First-principles data

monoclinic Sc2MoAl2Ga (#12) was studied in r2SCAN+SOC, where its near-Fermi-level density of states (DOS, window half-width ≈ 0.2 eV) equals 0.705 states/eV per atom.
Within HSE06, tetragonal PtZnAg2 (#99) is found to have a near-Fermi-level density of states (DOS, window half-width ≈ 0.2 eV) of 0.221 states/eV per atom and a ⟨v_F⟩ of 11.90 10⁵ m/s.
trigonal LaMgZn2Al2 (#164) was studied in r2SCAN, where its near-Fermi-level density of states (DOS, window half-width ≈ 0.2 eV) equals 0.415 states/eV per atom, its unscreened plasma energy averaged over polarisation directions equals 4.257 eV, its intraband plasma frequency ω_p (E ∥ ab) equals 4.165 eV, its bare c-axis plasma frequency ω_p,c equals 4.435 eV, its direction-averaged resistivity scaling figure of merit (ρ_0λ) equals 17.02 10⁻¹⁶ Ω m² and its product of resistivity and electron mean free path in the ab plane equals 17.83 10⁻¹⁶ Ω m².
Within PBEsol, SnAs (P63/mmc) is found to have a near-Fermi-level density of states (DOS, window half-width ≈ 0.2 eV) of 0.275 states/eV per atom, a Hill shear modulus of 41.24 GPa, an isotropic Young's modulus in the Voigt–Reuss–Hill (VRH) scheme of 103.4 GPa, an elastic stiffness c11 of 107.1 GPa, an elastic stiffness c12 of 44.98 GPa and an elastic stiffness c13 of 41.69 GPa.
Within r2SCAN+rVV10, A15 V3Sn is found to have a near-Fermi-level density of states (DOS, window half-width ≈ 0.2 eV) of 1.416 states/eV per atom.
tetragonal TiPt6Pd (#123) ((001) plane strained biaxially by +1%) was studied in LDA, where its near-Fermi-level density of states (DOS, window half-width ≈ 0.2 eV) equals 0.964 states/eV per atom.
CrTiCN (R3m) (at 7.5 GPa) was studied in r2SCAN+rVV10, where its near-Fermi-level density of states (DOS, window half-width ≈ 0.2 eV) equals 0.380 states/eV per atom, its ⟨v_F⟩ equals 3.792 10⁵ m/s, its spin polarization ratio near the Fermi energy equals 50.72 % and its highest spin magnetic moment among all atomic sites equals 2.256 Bohr magnetons.
Within r2SCAN, FeSc3N (Pm-3m) is found to have a near-Fermi-level density of states (DOS, window half-width ≈ 0.2 eV) of 0.649 states/eV per atom, a spin polarization ratio near the Fermi energy of -10.50 % and a highest spin magnetic moment among all atomic sites of 2.788 Bohr magnetons.
Within HSEsol, WTaRu6 (P-6m2) is found to have a near-Fermi-level density of states (DOS, window half-width ≈ 0.2 eV) of 0.926 states/eV per atom.
orthorhombic CaYPt2 (#38) was studied in r2SCAN, where its near-Fermi-level density of states (DOS, window half-width ≈ 0.2 eV) equals 0.416 states/eV per atom, its ⟨v_F⟩ equals 5.436 10⁵ m/s, its unscreened plasma energy averaged over polarisation directions equals 4.249 eV and its direction-averaged resistivity scaling figure of merit (ρ_0λ) equals 17.58 10⁻¹⁶ Ω m².
trigonal MgRh2O6 (#162) was studied in WC, where its near-Fermi-level density of states (DOS, window half-width ≈ 0.2 eV) equals 0.881 states/eV per atom.
Within PBEsol, tetragonal Au2In2SnSb (#115) is found to have a near-Fermi-level density of states (DOS, window half-width ≈ 0.2 eV) of 0.399 states/eV per atom, an unscreened plasma energy averaged over polarisation directions of 6.011 eV, an intraband plasma frequency ω_p (E ∥ ab) of 5.989 eV, a bare c-axis plasma frequency ω_p,c of 6.054 eV, a direction-averaged resistivity scaling figure of merit (ρ_0λ) of 13.22 10⁻¹⁶ Ω m² and a product of resistivity and electron mean free path in the ab plane of 13.30 10⁻¹⁶ Ω m².
Within r2SCAN+SOC, orthorhombic TiNbCu3Al (#38) (with the lattice vectors of TiNbRu3Al) is found to have a near-Fermi-level density of states (DOS, window half-width ≈ 0.2 eV) of 0.803 states/eV per atom.
orthorhombic Ti3CN2 (#71) was studied in BEEF-vdW, where its near-Fermi-level density of states (DOS, window half-width ≈ 0.2 eV) equals 0.379 states/eV per atom.
Within PBEsol, orthorhombic Sc2AlSiGe (#44) is found to have a near-Fermi-level density of states (DOS, window half-width ≈ 0.2 eV) of 0.497 states/eV per atom, a Hill shear modulus of 64.82 GPa, an isotropic Young's modulus in the Voigt–Reuss–Hill (VRH) scheme of 159.9 GPa, a ν_H of 0.233, an isotropic aggregate V_P of 6.742 km s⁻¹ and a speed of sound (shear waves, polycrystal) of 3.976 km s⁻¹.
orthorhombic TaNbMo8 (#65) ((001) plane strained biaxially by +2%) was studied in BEEF-vdW (remark: doubtful), where its near-Fermi-level density of states (DOS, window half-width ≈ 0.2 eV) equals 0.520 states/eV per atom and its elastic strain energy equals 13.10 meV/atom.